First-principles data

When the band of the antisymmetric N-H stretch of NH2 bonded to Si (one mode per cell) at the reacting site after the step N-H* + HfCl4 → N-HfCl3* + HCl on β-Si3N4(0001) with 6.0 NH2 and 6.0 NH per nm² (1.5 nm² cell) is calculated with GGA-PBEsol (remark: not checked against measurements; the product may have lower forms; rough, from few k-points), the in-plane infrared intensity I_x + I_y per cell is 32 km/mol.

We ran optB88-vdW//rev-vdW-DF2 on H loss from adsorbed HCOOH to give HCOO* and H* on Rh(211) after preadsorption of 1.7 C5H5 per nm² (1.78 nm² cell) (remark: the same calculation in rev-vdW-DF2 missed its lab check on clean surfaces' barriers; the search may have missed a lower arrangement of the layer; any barrier to entering the layer is left out) and found that its E_TS relative to the gas-phase reactant is -0.76 eV.

When an O vacancy defect (Vac(O)) in alpha-quartz germanium oxide [P3_121] (net spin 1 μB at charge +1 and 0 μB at charge 0, in a metastable form at charge 0) is calculated with HSE06 hybrid DFT (remark: one charge is never the lowest (negative U)), the generalised configuration coordinate offset ΔQ between the +1 and 0 charge states is 4.12 amu^½ Å and the largest shift in atomic position between the relaxed +1 and 0 charge states is 0.39 Å.

When the reaction Ge2H6(g) + H* → GeH3* + GeH4(g) (exchange with a surface group; the molecule's Ge atom gives one of its own H atoms to the leaving group, and takes the surface's) at a surface Si atom on H-covered Si(110) (1.25 nm² cell) is calculated with RPBE//r2SCAN+rVV10 (remark: not checked against measurements; a lower path may exist), the activation energy (largest minimum-to-saddle rise) is 1.55 eV, the apparent barrier referenced to separated reactants is 1.71 eV and the E_rev‡, largest minimum-to-saddle rise is 1.39 eV.

When a Sc–F defect pair (Sc(Mg)–F(O)) in magnesia (MgO) (charge 0, spin 1, about Cs symmetry, nucleus: O with 5 Mg at 2.02 to 2.14 Å and 1 Sc at 2.19 Å, 2.19 Å from the atom with the most spin, mean of 2 alike) is calculated with PBEsol on HSE06 geometries (remark: the ground state is unsure; not a gapped ground state in this method), the isotropic ¹⁷O hyperfine constant A_iso is -21.3 MHz, the axial component of the ¹⁷O hyperfine tensor, (A∥ − A_iso)/2 is -2.74 MHz, the ¹⁷O quadrupolar coupling constant C_Q is -0.67 MHz and the Voronoi atomic spin population ρ is 0.053 electrons.

We ran rev-vdW-DF2 on the band of the O-H stretch of hydrogen-bonded OH bonded to Si (one mode per cell) at the reacting site after the step O-H* + HfCp(NMe2)3 → O-Hf(NMe2)3* + CpH on α-cristobalite SiO2(101) surface with 4.9 single silanol groups per nm² (1.6 nm² cell) (remark: such values missed their lab check in r2SCAN+rVV10; the product may have lower forms) and found that its ν̃_harm is 2393 cm⁻¹.

When the HF-induced splitting of the Si–N bond in a water-solvated silicon nitride cluster (Si(OH)3-NHSiH3) (2 further explicit waters, etchant at 1 mol/L, associative path) is calculated with PBE0-D3(BJ)/SMD//B3LYP-D4 (remark: this method missed its lab check), the G(reactant complex) − G(separated reactants) at 25 °C is 16.0 kJ mol⁻¹, the G(TS1) − G(separated reactants) for Si–F formation at 25 °C is 56.6 kJ mol⁻¹, the free energy of the adduct intermediate relative to the isolated reactants at 25 °C is -8.8 kJ mol⁻¹, the Gibbs energy at 25 °C of the second transition state, where the silicon–nitrogen bond breaks, referenced to infinitely separated reactants is 6.3 kJ mol⁻¹ and the G_rel of the product complex (25 °C, reference: infinitely separated reactants) is -36.0 kJ mol⁻¹.

When the short-circuited Au(111)/Pca2_1-ZrO2(001)/Au(111) heterostructure (8 cation planes thick, fcc Au strained to fit the film, abrupt single-domain model, polarization counted from cubic fluorite, at the interface that the polarization points away from) is calculated with r2SCAN+rVV10 (remark: not checked against measurements; an electrode reconstructed; the film reconstructed here), the number of contacts from film O to electrode Au, normalized by interface area is 7.5 per nm², the shortest contact distance between film O and electrode Au atoms is 2.11 Å, the average O(film)–Au(electrode) contact distance is 2.20 Å, the number of contacts from film Zr to electrode Au, normalized by interface area is 10.0 per nm², the shortest contact distance between film Zr and electrode Au atoms is 3.50 Å and the average Zr(film)–Au(electrode) contact distance is 3.57 Å.